With RPBE on r2SCAN+rVV10 geometries, we obtain for a wurtzite AlN(0001) film sandwiched between Ti-terminated TiN(111) electrodes under short-circuit conditions (8 cation planes thick, rock-salt TiN strained to fit the film, abrupt single-domain model, with 1 N added for each outermost cation at its top interface, polarized away from the top interface) (remark: not checked against measurements; an electrode reconstructed; includes any change in the interface's reconstruction) an uncorrected E_form relative to the stoichiometric interface, with the nitrogen chemical potential set by N2 at 0 K of -0.25 eV per N added.